Calculated properties

Q: What does G0W0 with spin-orbit coupling give for Sr4GeTe2 (space group I-42d)?
A: The calculated band gap E$_g$ is 1.72 eV.

Q: What does r²SCAN give for antimony trioxide (Sb$_2$O$_3$) (space group Fd$\bar{3}$m)?
A: The modulus of rigidity (G) is 14 GPa and the Young's modulus E is 33 GPa.

Task: estimate the r²SCAN result for AgScMoO$_5$ (space group P6$_3$/mmc).
Answer: mean atomic volume 15.8 A^3/atom

Experimentally, BaSi2 (Pnma) has a density of 3.54 g/cm³ (orthorhombic BaSi2 type).
Task: estimate the r²SCAN result for orthorhombic BaSi2 (space group Pnma).
Answer: ρ$_{calc}$ 3.63 g cm⁻³, ΔE vs. competing phases -30 meV per atom and E$_{coh}$ 4.25 eV per atom

Task: estimate the r2SCANh result for Mn$_4$GeSe$_2$ (space group I4/mmm).
Answer: mean atomic volume 22.3 A^3/atom

Task: estimate the r²SCAN result for Ca2RuTcO6 (space group P21/c).
Answer: heat of formation -2.25 eV per atom

Task: estimate the r2SCAN+rVV10 result for Al$_2$TeS$_5$ (space group P1).
Answer: heat of formation -0.67 eV per atom

Task: estimate the r2SCAN+U result for NiCoScF7 (space group P-1).
Answer: max. atomic moment 2.65 μ_B, saturation magnetic polarisation J$_s$ 0.05 T and lowest energy among non-FM spin configurations, referenced to FM -15 meV per magnetic atom